Computed values

We ran MACE-MPA-0 (machine-learned potential) on orthorhombic VCrAs2 (No. 26) and found that its Voigt–Reuss–Hill shear modulus is 71.78 GPa, its isotropic Young's modulus in the Voigt–Reuss–Hill (VRH) scheme is 170.7 GPa, its polycrystalline Poisson's ratio ν (Hill average) is 0.189, its polycrystalline P-wave velocity is 5.197 km s⁻¹, its transverse acoustic velocity vT in polycrystalline form is 3.217 km s⁻¹ and its Debye temperature ΘD from the average sound velocity is 427.0 K.